Task: estimate the LAK on r2SCAN geometries result for a Zn atom (bonded to 4 O; 3.27 Å from the defect) at an O vacancy (charge 0; the missing O was bonded to 1 Ga and 2 Zn; nearest metals Zn at 1.6 Å, Ga at 1.7 Å, Zn at 1.8 Å, Zn at 2.7 Å and Zn at 3.3 Å) in a-InGaZnO4 (remark: such values missed their lab check; a learned potential made the glass).
Answer: ⁶⁷Zn C_Q -13.7 MHz